Calculated properties

We ran PET-OMat-S (machine-learned potential) on In5PAs4 (space group I-4m2, tetragonal) (under uniaxial strain of +3% in the [110] direction) and found that its volume per atom is 29.3 Å^3/atom.